DFT results

ordered WSe1.5S0.5 (space group P63/mmc) was studied in HSE, where its computed electronic band gap equals 2.0 eV.
RhPb2 (space group I4/mcm) was studied in r²SCAN, where its rigidity modulus equals 34 GPa and its tensile modulus equals 90 GPa.
Within HSE06+D3, CuBe2AlTe4 (space group I-42m) is found to have a formation enthalpy of -0.4 eV per atom.
Cs4SnSe4 (space group Pnma) was studied in r²SCAN, where its formation enthalpy equals -1.3 eV per atom.
Within r²SCAN, RbBS2 (space group R-3c) is found to have a density of 2.42 g/cm³, a ΔE vs. competing phases of -43 meV atom⁻¹ and an E_coh of 4.24 eV per atom.
The (110) surface of Bi4O7 (space group P-1) (slab: large) was studied in the study of adsorption in HSE06 (starting from r2SCAN's structures), where its OH adsorption energy (HSE06) equals 2.02 eV.
ZrMo2N4 (space group Pbcn) was studied in r²SCAN, where its K_0 equals 263 GPa.
Within GGA-PBEsol, Y3RhSb3 (space group P3m1) is found to have a density of 6.63 g/cm³, a ΔE vs. competing phases of 59 meV atom⁻¹ and a DOS at E_F of 0.36 per eV per atom.